A neutral phosphorus-on-nitrogen antisite defect (site 2 of 2) in Al2Ga2N3P (Cmm2) (32-atom cell, from the pure elements) was studied in BEEF-vdW (remark: doubtful: it includes the strain energy of another functional's geometry), where its formation energy equals 1.58 eV.
Within HSE06+D3, SnGa2I6 (R3) is found to have a mean electron effective mass of 0.51 electron masses.
IrFe4 (I4/m) was studied in TM, where its net magnetic moment equals 2.12 μB per atom.
The (110) surface of Mg5Zn (P4/mmm) (11.2 Å film) was studied in PET-OMat-S (machine-learned potential), where its surface energy equals 0.62 J/m².
Within PBEsol, Ti8Si(100) (I4/mmm) (12.9 Å film) is found to have a surface energy of 2.15 J/m².
Within r2SCAN, sulfur-site selenium in NiAs-type titanium monosulfide (4.17% Se) is found to have a lattice constant a of 3.275 Å, a lattice constant c of 6.428 Å, a mean distance from the doped site to its 6 nearest neighbours of 2.550 Å and a change in volume per atom of 0.674 %.
The (010) surface of YHOS (P21/m) (3.9 Å film) was studied in PBEsol, where its calculated smallest direct gap equals 3.100 eV.
Within PBEsol, the (001) surface of SrH4N2 (I41/amd) (13.6 Å film) is found to have an ionization potential of 3.86 eV.